- Mn3IrN (manganese iridium nitride) (P-4m2, tetragonal), -2.4% uniaxial strain along [100]: DFT (PBE) c 3.881 Å, density ρ 10.84 g/cc, average nearest-neighbor distance 2.058 Å, minimum first-shell distance around Mn 1.891 Å, d_max from Mn to its first coordination shell 1.947 Å, avg. transverse strain ε_T 0.529 %
- Hf2TaGeO8 (Pmm2), at 6 GPa: DFT (PBEsol) cell volume per atom 10.3 Å^3/atom
- t-ZrO2, -2.4% uniaxial strain along [001]: rigid-ion Morse (force field) (remark: doubtful: this method may have relaxed the cell to another structure than the given one) frequency of the lowest Γ-point optical mode (negative values denote imaginary frequencies) 451.6 cm⁻¹
- 1T-NbSe2 (P-3m1), -3% biaxial strain in the (0001) plane: DFT-LDA electronic density of states near the Fermi level (within about 0.2 eV) 0.521 states/eV per atom, average Fermi velocity 5.586 10⁵ m/s
- GaPN2O (Cm, monoclinic), +1.5% biaxial strain in the (001) plane: HSE06@PBE calculated band-gap energy 5.02 eV
- ordered Ga0.75Al0.25Te0.125Se0.875 (P3m1, trigonal), +1% biaxial strain in the (10-10) plane: HSE06@PBE calculated smallest direct gap 1.227 eV
- Re3S4Se2, sheet, on the lattice of W3S4Se2: DFT (PBE) average nearest-neighbor distance 2.412 Å, separation of the outermost nuclei along the surface normal 3.423 Å, average distance from the Re site to its 6 nearest neighbors 2.457 Å
- CrMoN2 (chromium molybdenum nitride) (P-3m1, trigonal), -2% biaxial strain in the (10-10) plane: DFT (PBE) (remark: doubtful) cell volume per atom 8.9 Å^3/atom